Fe6 Mg1 P4 (P$\bar{6}$m2); HSE06 hybrid DFT; energy of formation: 0.1 eV/atom